Simulation summary

r2SCAN predicts that Ti5RuRh4 (#123) has an absorption of a small sphere in water (400 to 700 nm) of 9.2 μm²/μm³ and an absorption of a small sphere in water (700 to 1350 nm) of 7.2 μm²/μm³.